r²SCAN+rVV10 with HSE06 band edges gives a Ru dopant on an Al site (Ru_{Al}) in tetragonal ordered AlSb0.5As0.5 [P-4m2, no. 115] (ordered alloy, under the most favorable growth conditions for the defect, Δμ_Ru = -1.3 eV and Δμ_Al = -0.48 eV relative to the elemental phases) (remark: the defect may not keep this charge in a larger cell; not checked against measurements) a formation energy with Fermi level at valence band top (charge +2) of 3.29 eV.
ωB97M-V//r²SCAN+rVV10 gives the reaction Mg* + en(g) → Mg(en)* (en = ethylenediamine) at a top Mg atom (originally bonded to 5 F) on MgF2 (110) (1.58 nm² slab cell) (remark: not checked against measurements) a reaction energy of the ligand's uptake of -2.62 eV.
transition-state theory on ωB97M-V//r²SCAN+rVV10 with a CCSD(T) cluster correction predicts that the reaction O-H* + SiH3(NiPr2) → O-SiH3* + HNiPr2 (first ligand exchange) on Si0.5Ge0.5(100) surface with every dimer capped by OH at Si and H at Ge, on alternating sides of the row (in-plane supercell area 1.22 nm²) (remark: r2SCAN+rVV10 missed its lab check on barriers; one random arrangement of the alloy) has a log10 of the rate constant of crossing the barrier in s⁻¹ (from the adsorbed state, 100 °C) of 5.6, a log10 of the rate constant of crossing the barrier in s⁻¹ (from the adsorbed state, 200 °C) of 7.0, a log10 of the rate constant of crossing the barrier in s⁻¹ (from the adsorbed state, 300 °C) of 7.8 and a log10 of the rate constant of crossing the barrier in s⁻¹ (from the adsorbed state, 400 °C) of 8.5.
PBEsol on r²SCAN+rVV10 geometries gives perovskite SrZrO3:Al,Ta (1 Al_Zr + 1 Ta_Zr per 8 f.u.) (lowest-energy config. found, stress = 0, SG P-1, pseudocubic a ≤ b ≤ c) (remark: not checked against measurements) a mean Born effective charge of Ta along a of 7.19 e, a mean Born effective charge of Ta along b of 7.11 e, a mean Born effective charge of Ta along c of 6.15 e, a mean Born effective charge of Al along a of 3.67 e, a mean Born effective charge of Al along b of 3.67 e and a mean Born effective charge of Al along c of 3.93 e.
r2SCAN predicts that a Ca dopant on a Si site (Ca_{Si}) in orthorhombic NiSi [Pnma, no. 62] (remark: not checked against measurements) has a solution energy (against bulk Ca and bulk Si) of 1.67 eV.
LAK with a full core hole on r²SCAN geometries predicts that an O atom (neighbours Ga at 1.87 Å (which has 6 O), In at 2.08 Å (6 O), In at 2.12 Å (5 O); 3.84 Å from the defect) at an O vacancy (charge +2; the missing O was bonded to 2 In and 2 Zn; nearest metals In at 1.8 Å, Zn at 2.0 Å, Zn at 2.3 Å, In at 3.0 Å and Ga at 3.3 Å) in amorphous InGaZnO_x (In/Ga/Zn molar ratio 2/3/1) (remark: such values missed their lab check; a learned potential made the glass) has a shift of the onset of the O K-edge absorption (relative to the same atom without the defect) of 0.03 eV and a shift of the centroid of the O K-edge absorption (relative to the same atom without the defect) of 0.14 eV.
HSEsol predicts that the complex formed by a vacancy on the La sublattice and a Si dopant on an Al site (V_{La}–Si_{Al}) in rhombohedral perovskite LaAlO3 (lowest formation energy configuration for each q) (remark: rough, as the host's stress is far from linear; not checked against measurements) has a relaxation volume (charge -1, Fermi level at the valence band top) of -6.0 Å³ and a relaxation volume (charge -1, Fermi level at the conduction band bottom) of -4.3 Å³.
r²SCAN on HSE06 geometries gives As on N's site next to Mn on Ga's site in wurtzite GaN [P63mc] (charge +1, spin 3/2, about Cs symmetry, nucleus: Ga with 4 N at 1.92 to 1.98 Å, 2.88 Å from the atom with the most spin) a quadrupole coupling eQVzz/h of ⁶⁹Ga of 16.0 MHz and a net spin on the atom (in its Voronoi cell) of 0.004 electrons.
r2SCAN predicts that an O atom (bonded to 3 Ga; 3.85 Å from the defect) at interstitial H (charge -1; as H on metal; nearest metals Ga at 1.6 Å, Ga at 2.0 Å, Ga at 2.5 Å, Ga at 3.1 Å and Zn at 3.4 Å) in amorphous ternary oxide containing gallium and zinc in a mole ratio of 2 to 1 (remark: not checked against measurements; a learned potential made the glass; usually not the lowest form at this charge; without the cell's charged background, about 0.2 eV higher per unit of positive charge; with the core hole its sign may differ) has an initial-state O 1s binding-energy shift (relative to its element's mean in the defect-free film) of 0.11 eV and an initial-state O 1s binding-energy shift (relative to the same atom without the defect) of -0.30 eV.
r²SCAN+rVV10 gives a Co atom (bonded to N and 3 C, and to 3 Ru of the surface) of intact adsorbed Co(CO)3(NO) on O-precovered Ru(0001) (0.25 ML, hcp sites, 2×2) (surface concentration Γ = 0.99 nm⁻²) a bond length Co-N of 1.63 Å, a bond length Co-C of 1.87 Å, a bond length Co-Ru (to the surface) of 2.60 Å and a height above the adsorbate-free surface's top heavy atom of 1.1 Å.
B3LYP-D4/C-PCM predicts that the third TS of the aqueous Ge(OH)3-OGe(OH)3 + HF reaction (Ge-O bond-breaking pathway, cluster model of GeO2) (6 further explicit waters, etchant at 1 mol/L, associative path; at this point: Ge-O breaks) has a Ge-O distance (bond to the leaving group) of 2.754 Å and a magnitude of the imaginary frequency of 35 cm-1.
ωB97X-D3(BJ) predicts that the complex formed between IrH(CO)4 and NH2 prior to the gas-phase abstraction yielding Ir(CO)4 and NH3 (multiplicity = 2) has a Ir-H distance (bond that the reaction breaks) of 1.62 Å, a Ir-H Mayer bond order (bond that the reaction breaks) of 0.76, a N-H distance (bond that the reaction forms) of 4.53 Å and a N-H Mayer bond order (bond that the reaction forms) of 0.00.
ωB97M-V//ωB97X-D3(BJ) predicts that the gas-phase WH3(O)Cl + AlH3 ligand-exchange product complex before dissociation into WH4(O) and AlH2Cl (spin multiplicity 1) (remark: not checked against measurements) has an enthalpy at 298 K relative to the separated reactants of -165.3 kJ/mol.
ωB97X-D3(BJ) predicts that the gas-phase oxidative addition MoI4 + H2 → MoH2I4 has a Hirshfeld charge on the Mo in the first reactant of 0.34 e, a H-H distance (reacting bond in the second reactant) of 0.76 Å and a H-H Mayer bond order (reacting bond in the second reactant) of 1.00.
RPBE gives a lone Si ad-atom on Mo(211) (remark: the same calculation in r2SCAN+rVV10 missed its lab check on barriers) a hopping diffusion barrier in the easiest direction of 0.537 eV, a hopping diffusion barrier in the second easiest direction of 1.742 eV and a barrier for exchange with a surface atom of 1.559 eV.
HSE06 predicts that the complex formed by substitutional S and substitutional Pt (S_{Si}–Pt_{Si}) in Si (spin state with total moment 1 μB for defect charge -1 and 0 μB for defect charge -2, metastable form of the defect at charge -1) (remark: it has rearranged away from the named sites; one charge is never the lowest (negative U)) has a mass-weighted displacement ΔQ between the charge states (-1/-2) of 2.75 amu^½ Å and a largest displacement of an atom between the charge states (-1/-2) of 0.15 Å.
PBEsol on r²SCAN geometries gives iron interstitial in amorphous HfO2 (q = +2, EF = Eg/2 above the VBM, average of the lowest-energy sites of all cells) (remark: not checked against measurements; a learned potential made the glass; the glass settled further in some cells; this method may prefer other sites) a solution energy (against bulk Fe) of 1.11 eV and a solution energy (against a free Fe atom) of -4.54 eV.
r2SCAN predicts that an O atom (bonded to 1 In and 2 Ga; 2.56 Å from the defect) at interstitial H (charge -1; as H on metal; nearest metals Ga at 1.6 Å, In at 2.1 Å, Ga at 3.0 Å, Ga at 3.1 Å and Ga at 3.4 Å) in amorphous ternary oxide containing indium and gallium in a mole ratio of 2 to 1 (remark: not checked against measurements; a learned potential made the glass; usually not the lowest form at this charge; without the cell's charged background, about 0.2 eV higher per unit of positive charge; with the core hole its sign may differ) has an initial-state O 1s binding-energy shift (relative to its element's mean in the defect-free film) of 0.20 eV and an initial-state O 1s binding-energy shift (relative to the same atom without the defect) of 0.05 eV.
HSE06 gives the complex formed by the O self-interstitial and a Zr dopant on a La site (O_{i}–Zr_{La}) in hexagonal La2O3 (charge 0, spin 1/2, about Cs symmetry, nucleus: O with 1 O at 2.12 Å and 5 La at 2.42 to 2.99 Å, with the most spin) (remark: this charge is never the stable one) a net p spin on the atom (in its PAW sphere) of 0.422 electrons.
HSE06-D3(BJ)//r²SCAN+rVV10 predicts that the reaction F* + H* → HF(g) (recombinative desorption) at facing atoms of two dimer rows (Ge-F and Ge-H) on otherwise adsorbate-free Ge(001)-(2×1) (in-plane supercell area 2.56 nm²) (remark: not checked against measurements) has a reaction energy (to the separated products) of 1.08 eV, a reaction energy (to the adsorbed products, before desorption) of 0.77 eV and a desorption energy of the gaseous product of 0.30 eV.
PBEsol on HSE06 geometries gives the complex formed by a Zr dopant on a Si site and a Zr dopant on a Si site (Zr_{Si}–Zr_{Si}) in alpha-quartz SiO2 [P3221, no. 154] (q = -1, S = 1/2, approximately C1 symmetry) (remark: a lower, rearranged state exists) a net spin on all the O atoms of 0.34 electrons, a net spin on all the Si atoms of 0.02 electrons and a net spin on all the Zr atoms of 0.65 electrons.
PBEsol ΔSCF on r²SCAN+rVV10 geometries predicts that an O atom (bonded to C; O-C 1.18 Å; one of 4 alike) of intact adsorbed dicobalt hexacarbonyl tert-butylacetylene on clean (111) surface of iridium (surface concentration Γ = 0.63 nm⁻²) (remark: its lab check passed, but had no case like this; partly dissociated, with a bond stretched by over 18%; at best metastable, as a reacted form is lower) has a core-level O 1s binding energy (from the Fermi level, calibrated to one measured line) of 531.03 eV.
harmonic transition-state theory on optB88-vdW//rev-vdW-DF2 predicts that the elementary step Pt(cyclo[CCHCHCHCH])(CH3)3(ads) → Pt(CH3)3(ads) + cyclo[CCHCHCHCH](ads) on the Pt(111) surface (remark: the same calculation in rev-vdW-DF2 missed its lab check on barriers; the saddle has no imaginary mode on a rigid slab) has a log10 of the backward rate constant in s⁻¹ (300 °C, per site at unit coverages) of 10.4.
optB86b-vdW predicts that 3-layer GaS with AbbA BccB AbbA stacking (stacking written from the bottom layer up, anion sites capitalized) (remark: not checked against measurements; this method probably binds layers somewhat too strongly) has an interlayer binding energy (per interface) of 19.22 meV/Å².